Within GGA-PBE, PdCo3Ge2Si2 (space group Pm) is found to have an avg. NN distance at the Co site (10 neighbors) of 2.563 Å. Within GGA-PBE, W₃CoGe₂Si₆ (space group C2/m, #12) is found to have an avg. NN distance at the Co site (10 neighbors) of 2.558 Å. CoPtGeSi (space group Pm, #6) was studied in GGA-PBE, where its avg. NN distance at the Co site (10 neighbors) equals 2.630 Å. Within GGA-PBE, PdCo3GeSi3 (space group Pm) is found to have an avg. NN distance at the Co site (10 neighbors) of 2.546 Å.